Simulation summary

Ba2RhTaO6 (space group Fm-3m) by PET-MAD-S 1.6 (machine-learned potential) (remark: without LO-TO splitting) → highest optical phonon frequency at Γ 796 cm^-1